Simulation summary

crystal & space group & system & theory & cell volume per atom [Å^3/atom] \\
\hline
C8H12S4 & P-1 & under 0.5 GPa pressure & rVV10 & 10.5 \\
KBaAgHfS4 & P-42c & - & MS1 & 28.3 \\